formula; case; theory; remark; energy of the transition state relative to the neutral passivated site alone and an electron at the conduction edge of Si0.75Ge0.25 [eV]
SiO2 on Si0.75Ge0.25(001) strained to Si; Si dangling bond (backed by two Si and one Ge, a centre of the Pb family) near the interface, 0.9 Å into the Si0.75Ge0.25 from interface 1, total charge -1, reaction: Si-H → bare Si + H in a nearby bond; HISS; "one path at one site in one model; the bonds that change differ from those named; the same calculation in HSE06 missed its lab check"; 2.96